Calculated properties

r2SCAN meta-GGA gives KZnP (P6$_{3}$/mmc) a density ρ of 3.10 g cm⁻³. r²SCAN+rVV10 predicts that LiCuCO$_{3}$ (Cmcm) has a density ρ of 3.36 g cm⁻³, an energy relative to competing phases of 32 meV/atom and a cohesive energy (E$_{coh}$) of 5.16 eV atom⁻¹. r²SCAN+D4 predicts that ZnZrN2 (R-3m) has a density ρ of 6.54 g cm⁻³ and an energy relative to competing phases of 129 meV/atom. r2SCAN meta-GGA predicts that KAlTe$_{2}$ (I$\bar{4}$2d) has a density ρ of 3.67 g cm⁻³, an energy relative to competing phases of 38 meV/atom and a cohesive energy (E$_{coh}$) of 3.18 eV atom⁻¹. r2SCAN meta-GGA gives K3LuV2O8 (P-3m1) a density ρ of 3.89 g cm⁻³, an energy relative to competing phases of -37 meV/atom and a cohesive energy (E$_{coh}$) of 5.58 eV atom⁻¹. r2SCAN meta-GGA gives NaSrHg$_{2}$ (Fm$\bar{3}$m) a density ρ of 7.49 g cm⁻³, an energy relative to competing phases of 27 meV/atom, a cohesive energy (E$_{coh}$) of 1.35 eV atom⁻¹ and an electronic DOS g(E$_{F}$) of 0.81 per eV per atom. r²SCAN+rVV10 gives tetragonal Na3SbS4 (P-421c) a density ρ of 2.92 g cm⁻³, an energy relative to competing phases of -20 meV/atom and a cohesive energy (E$_{coh}$) of 3.26 eV atom⁻¹. DFT (PBE) gives La$_{2}$GeI$_{2}$ (P$\bar{3}$m1) a density ρ of 4.85 g cm⁻³, an energy relative to competing phases of -21 meV/atom and a cohesive energy (E$_{coh}$) of 4.27 eV atom⁻¹.